DFT results

compound  case  theory  remark  ⁷¹Ga quadrupole coupling C_Q (eQV_zz/h) [MHz]  quadrupolar asymmetry parameter η_Q
amorphous InGaZnO4  Ga atom (bonded to 4 O; 2.40 Å from the defect) at interstitial H (charge -1; as a hydroxyl; nearest metals Ga at 2.4 Å, Ga at 2.4 Å, Zn at 2.6 Å, Zn at 3.1 Å and Zn at 3.1 Å)  DFT-r2SCAN  such values missed their lab check; a learned potential made the glass; metals trap two of the electrons, and in HSE06 such forms are almost never as stable as charge +1; includes a lasting rearrangement of the glass  19.8  0.12